DFT results

Au$_3$V$_2$P$_3$ (space group Pmmn) by r2SCAN+rVV10 => ΔE$_f$ -0.42 eV per atom
RuCu$_5$O$_4$ (space group P2$_1$/m) by r²SCAN => ΔE$_f$ -0.62 eV per atom
Cu$_2$RhSc (space group F$\bar{4}$3m) by r²SCAN => ΔE$_f$ -0.34 eV per atom
Mn2C (space group Pbcn) by r²SCAN => ΔE$_f$ -0.05 eV per atom
Mo$_9$Ge (space group I4$_1$/a) by r²SCAN => ΔE$_f$ 0.01 eV per atom
CdGeN2 (space group Pna21) by HSE => ΔE$_f$ 0.00 eV per atom
Mg3O2(TeO3) (space group Cmc21) by r2SCAN+rVV10 => ΔE$_f$ -2.25 eV per atom
TiTbLa$_2$O$_6$ (space group P2$_1$/m) by r2SCAN+U => ΔE$_f$ -3.67 eV per atom
Te$_2$S$_3$ (space group P3$_2$21) by r2SCAN+rVV10 => ΔE$_f$ 0.04 eV per atom
WIn$_2$O$_5$ (space group P2$_1$/c) by r²SCAN => ΔE$_f$ -1.90 eV per atom
Ba8Zr8O23 (space group P4/mmm), no spin by r²SCAN => ΔE$_f$ -3.51 eV per atom
InAu$_2$LaO$_4$ (space group P$\bar{3}$c1) by r²SCAN => ΔE$_f$ -1.64 eV per atom
Ti$_2$Y$_2$Si$_3$ (space group R$\bar{3}$m) by r²SCAN => ΔE$_f$ -0.53 eV per atom
RuTaO5 (space group P4/nmm) by r2SCAN+rVV10 => ΔE$_f$ -1.78 eV per atom
Ag$_2$WMg (space group P4/nmm) by r²SCAN => ΔE$_f$ -0.06 eV per atom
Pd2TiTl (space group Fm-3m) by r²SCAN => ΔE$_f$ -0.36 eV per atom